r2SCAN meta-GGA predicts that ScAuSn (space group Pnma) has an electronic DOS in a window of about ±0.4 eV centered on the Fermi energy of 0.545 states/eV per atom and a relative total energy (P$\bar{6}$2m phase taken as zero) of 16.40 meV atom⁻¹. DFT (PBEsol) predicts that Sr$_{3}$AsClBr$_{2}$ (space group P4/mmm) (-0.5% biaxial strain in the (001) plane) has a cell volume per atom of 32.6 A^3/atom. HSE06 hybrid DFT predicts that CuInSnTeSe$_{3}$ (space group P1) (-1.2% uniaxial strain along [010]) has a maximum first-shell bond length around copper of 2.614 Å and an average Poisson strain of 0.507 %. MS1 predicts that Al$_{2}$Ga$_{2}$SSe$_{5}$ (space group Cm) (remark: doubtful) has a directionally averaged hole effective mass (harmonic mean) of 0.473 m_e. r2SCAN+D4 predicts that CH$_{7}$N$_{7}$O$_{4}$ (space group Pc) (+1.2% biaxial strain in the (001) plane) (remark: doubtful) has a m$_{e}$* of 7.28 m_e. mBEEF predicts that Lu$_{3}$Ru$_{2}$Al (space group P4/mmm) (-3.6% biaxial strain in the (001) plane, other dimensions held) has an electronic DOS in a window of about ±0.2 eV centered on the Fermi energy of 0.495 states/eV per atom. mBJ gives NaYSSe (space group R3m) (+4.5% shear strain between [0001] and [1-100]) a median of the energy distribution of optical transitions of 6.470 eV. LDA+SOC predicts that MnFe$_{2}$MgN (space group P4/mmm) (-1% biaxial strain in the (001) plane) has an electronic DOS in a window of about ±0.2 eV centered on the Fermi energy of 0.971 states/eV per atom, a largest local spin magnetic moment μ$_{spin}$ of 1.435 μ_B and a maximum on-site orbital magnetic moment (absolute value) of 0.038 μ_B. r2SCAN meta-GGA gives Na2SrBe2F8 (space group R-3m) a cell volume per atom of 11.3 A^3/atom. r2SCAN meta-GGA predicts that Hf$_{3}$InC (space group Cmcm) has a cell volume per atom of 18.3 A^3/atom. r2SCAN meta-GGA gives IrNiSi (space group P4/nmm) (at 3 GPa) a relative change in volume ΔV/V$_{0}$ of -1.171 %. r2SCAN meta-GGA gives TaV$_{3}$O$_{8}$ (space group R$\bar{3}$) a cell volume per atom of 9.5 A^3/atom.